First-principles data

When H4HfSe2Zr [Pm] is calculated with RPA@r2SCAN, the energy of mixing ΔE_mix (reference states: HfSeH2 and ZrSeH2, both in space group R3m) is 2.245 meV per atom.
We ran HSE06 on a neutral Cd vacancy (V_Cd) in Cd3O12Sn3W [R3] (38-atom host supercell) and found that its calculated largest gap near EF is 2.102 eV, its calculated energy gap between occupied and unoccupied states is 2.102 eV, its total spin magnetic moment of the cell is 2 μB and its highest spin moment of any atom is 0.825 μB.
We ran HSE06 on Al3InMg2Te8 [Pm] and found that its formation enthalpy is -0.7 eV per atom.
We ran LAK on Cu3Sc2InO6 [C2/m] and found that its effective mass of electrons is 0.75 mₑ.